First-principles data

At the binary-encounter-Bethe (BEB) theory on G0W0 levels//ωB97X-D3(BJ) level, gaseous NbCl5(NHMe2) (name: pentachloro(dimethylamine)niobium) (remark: not checked against measurements) shows a total ionization cross section at an incident electron energy of 100 eV of 29.5 Å², a total ionization cross section at an incident electron energy of 200 eV of 22.9 Å², a total ionization cross section at an incident electron energy of 500 eV of 13.2 Å² and a total ionization cross section at an incident electron energy of 1000 eV of 7.93 Å².

At the binary-encounter-Bethe (BEB) theory on G0W0 levels//ωB97X-D3(BJ) level, gaseous InH3(AsH3) (name: (arsine)trihydridoindium) (remark: not checked against measurements) shows a total ionization cross section at an incident electron energy of 100 eV of 10.5 Å², a total ionization cross section at an incident electron energy of 200 eV of 8.14 Å², a total ionization cross section at an incident electron energy of 500 eV of 4.78 Å² and a total ionization cross section at an incident electron energy of 1000 eV of 2.91 Å².

At the binary-encounter-Bethe (BEB) theory on G0W0 levels//ωB97X-D3(BJ) level, gaseous TeO2Cl2 (name: dichlorodioxotellurium) (remark: not checked against measurements) shows a total ionization cross section at an incident electron energy of 100 eV of 12.8 Å², a total ionization cross section at an incident electron energy of 200 eV of 10.4 Å², a total ionization cross section at an incident electron energy of 500 eV of 6.15 Å² and a total ionization cross section at an incident electron energy of 1000 eV of 3.74 Å².

At the binary-encounter-Bethe (BEB) theory on G0W0 levels//ωB97X-D3(BJ) level, gaseous Si(OH)3(OEt) (name: ethoxytrihydroxysilane) (remark: not checked against measurements) shows a total ionization cross section at an incident electron energy of 100 eV of 15.8 Å², a total ionization cross section at an incident electron energy of 200 eV of 13.1 Å², a total ionization cross section at an incident electron energy of 500 eV of 8.01 Å² and a total ionization cross section at an incident electron energy of 1000 eV of 4.93 Å².

According to binary-encounter-Bethe (BEB) theory on G0W0 levels//ωB97X-D3(BJ), gaseous WF6(NMe3) (name: hexafluoro(trimethylamine)tungsten) (remark: not checked against measurements) has a total ionization cross section at an incident electron energy of 100 eV of 21.7 Å², a total ionization cross section at an incident electron energy of 200 eV of 19.0 Å², a total ionization cross section at an incident electron energy of 500 eV of 12.1 Å² and a total ionization cross section at an incident electron energy of 1000 eV of 7.61 Å².

At the binary-encounter-Bethe (BEB) theory on G0W0 levels//ωB97X-D3(BJ) level, gaseous B(SiMe3)Cl2 (name: dichloro(trimethylsilyl)borane) (remark: not checked against measurements) shows a total ionization cross section at an incident electron energy of 100 eV of 20.7 Å², a total ionization cross section at an incident electron energy of 200 eV of 15.9 Å², a total ionization cross section at an incident electron energy of 500 eV of 9.09 Å² and a total ionization cross section at an incident electron energy of 1000 eV of 5.44 Å².

According to binary-encounter-Bethe (BEB) theory on G0W0 levels//ωB97X-D3(BJ), gaseous SiCl2Br2 (name: dibromodichlorosilane) (remark: not checked against measurements) has a total ionization cross section at an incident electron energy of 100 eV of 16.4 Å², a total ionization cross section at an incident electron energy of 200 eV of 12.4 Å², a total ionization cross section at an incident electron energy of 500 eV of 6.96 Å² and a total ionization cross section at an incident electron energy of 1000 eV of 4.14 Å².

According to binary-encounter-Bethe (BEB) theory on G0W0 levels//ωB97X-D3(BJ), gaseous AlHBr2 (name: dibromohydridoaluminium) (remark: not checked against measurements) has a total ionization cross section at an incident electron energy of 100 eV of 10.7 Å², a total ionization cross section at an incident electron energy of 200 eV of 7.90 Å², a total ionization cross section at an incident electron energy of 500 eV of 4.36 Å² and a total ionization cross section at an incident electron energy of 1000 eV of 2.57 Å².

According to binary-encounter-Bethe (BEB) theory on G0W0 levels//ωB97X-D3(BJ), gaseous CrO2(OH)(OiPr) (name: hydroxo(isopropoxo)dioxochromium) (remark: not checked against measurements) has a total ionization cross section at an incident electron energy of 100 eV of 18.2 Å², a total ionization cross section at an incident electron energy of 200 eV of 15.4 Å², a total ionization cross section at an incident electron energy of 500 eV of 9.57 Å² and a total ionization cross section at an incident electron energy of 1000 eV of 5.94 Å².

At the binary-encounter-Bethe (BEB) theory on G0W0 levels//ωB97X-D3(BJ) level, gaseous CH2FI (name: fluoroiodomethane) (remark: not checked against measurements) shows a total ionization cross section at an incident electron energy of 100 eV of 8.52 Å², a total ionization cross section at an incident electron energy of 200 eV of 6.70 Å², a total ionization cross section at an incident electron energy of 500 eV of 3.93 Å² and a total ionization cross section at an incident electron energy of 1000 eV of 2.39 Å².